Calculated properties

oxygen vacancy (V_O) close to the interface between amorphous ZrO2 and amorphous Al2O3, a-Al2O3 side, 0.3 Å from interface 2, local coordination 1 Al + 2 Zr by HISS (remark: one site in one model; a metastable level in HSE06; the same calculation in HSE06 missed its lab check) => (+1/0) charge transition level above the VBM of amorphous ZrO2 4.04 eV